We ran DFT-PBE on hexagonal ThUCd$_{6}$ (P$\bar{6}$m2, hexagonal) and found that its net magnetization is 0.00 Bohr magnetons per atom.

When FeCuP (P4/nmm) is calculated with DFT-r2SCAN, the net magnetization is 0.00 Bohr magnetons per atom.

When HfFeH8 (I-4m2) is calculated with DFT-PBE, the net magnetization is 0.00 Bohr magnetons per atom.

When tetragonal CuGaGeTe$_{4}$ (I$\bar{4}$, tetragonal) is calculated with r²SCAN+rVV10, the net magnetization is 0.00 Bohr magnetons per atom.

We ran DFT-PBE on orthorhombic HoRhBi (Pnma, orthorhombic) (remark: 4f moments left out) and found that its net magnetization is 0.00 Bohr magnetons per atom.

When tetragonal Rb$_{2}$CuF$_{6}$ (I4/mmm, tetragonal) is calculated with DFT-r2SCAN (remark: the magnetic order is undecided), the net magnetization is 0.11 Bohr magnetons per atom.

We ran DFT-r2SCAN on triclinic Ag$_{3}$AuP$_{6}$ (P$\bar{1}$, triclinic) and found that its net magnetization is 0.00 Bohr magnetons per atom.

We ran r²SCAN+rVV10 on rhombohedral La$_{2}$NbReN$_{6}$ (R3, rhombohedral) and found that its net magnetization is 0.00 Bohr magnetons per atom.